Simulation summary

r²SCAN+rVV10 predicts that Fe_6/ML-WSe2 (ML = monolayer) (lowest form found, unreacted with the surface) (remark: this method missed its lab check; a much lower form may have been missed; rests on an intact structure that is metastable against reacting with the surface) has a ΔE of fission into supported clusters of size 4 and 2 of 3.64 eV.

ωB97M-V//ωB97X-D3(BJ) gives the gas-phase dissociation ZnH(tBu)⁻ → Zn(tBu)⁻ + H (remark: not checked against measurements; the ion is at best metastable) a ΔE_diss(0 K) of 2.01 eV.

HSE06 on r²SCAN+rVV10 geometries predicts that polar orthorhombic (Pca21) ZrO2 with Sr on 3.12% of the cation sites and compensating vacancies on 1.56% of the O sites (stress-free, one quasi-random Zr31SrO63 cell, uniform polarization reversal through the tetragonal structure) has a calculated bandgap energy (at the transition state) of 5.28 eV.

PBEsol on HSE06 geometries predicts that a vacant Ga site in gallium mononitride (charge 0, spin 3/2, about C3v symmetry, nucleus: Ga with 4 N at 1.94 to 1.95 Å, 4.41 Å from the atom with the most spin, mean of 6 alike) (remark: the isotropic part lacks core polarization) has an isotropic hf interaction constant a of ⁶⁹Ga of -2.60 MHz and a b(⁶⁹Ga) (axial hf term, A∥ = a + 2b) of 0.28 MHz.